Computed values

crystal  space group  method  remark  result
cubic PbCaFeNbO6  #216  CHGNet 0.3.0 (machine-learned potential)  not the ground state  lowest q = 0 optical phonon frequency ν_opt (minus sign if imaginary) -203.9 cm-1
orthorhombic NaNbO3  #38  PBEsol  -  lowest q = 0 optical phonon frequency ν_opt (minus sign if imaginary) 54.47 cm-1; average high-frequency dielectric constant 5.350; orientationally averaged refractive index in the long-wavelength limit 2.313